β-Si3N4(0001) slab with 6.0 NH2 and 6.0 NH surface sites per nm², reaction Al-N-H* + SiH2Cl2 → Al-N-SiH2Cl* + HCl (next cycle's ligand exchange; following N-H* + AlMe3 → N-AlMe2* + CH4 and then N-AlMe2* + NH3 → N-AlMe(NH2)* + CH4 and then N-AlMe(NH2)* + NH3 → N-Al(NH2)2* + CH4; the grafted Al is bonded to one N and two NH2 of the surface), simulation cell of area 1.50 nm² | rev-vdW-DF2//r2SCAN+rVV10 (remark: r2SCAN+rVV10 missed its lab check on barriers) | reaction barrier with respect to the adsorbed initial state 0.47 eV | barrier height measured from the separated reactants -0.82 eV | reverse barrier height measured from the adsorbed product state 0.03 eV | overall energy barrier including desorption (largest rise from any state to a subsequent one) 1.19 eV
hydrogen-passivated Si0.5Ge0.5(100)-2×1 surface with a single H bonded to every dimer atom, etch step (*Si)2SiH2 → the surface without it + SiH2(g) (SiH2 leaving; once the site has reacted with 1 H2), silicon atom with starting bonds of 1.49 and 1.49 Å to hydrogen and 2.35 and 2.35 Å to silicon, losing the 2.35 Å bond, 1.22 nm² simulation cell | RPBE//r2SCAN+rVV10 (remark: r2SCAN+rVV10 missed its lab check on barriers; no saddle was found; one random arrangement of the alloy) | energy barrier 3.82 eV